Simulation summary

- hexagonal close-packed nickel, (10$\bar{1}$0) surface plane, 12.9 Å thick layer: CHGNet 0.3.0 (machine-learned potential) surface energy σ 1.82 J/m2; vs expt.: Ni (Fm-3m): mean surface energy = 1.9 J/m²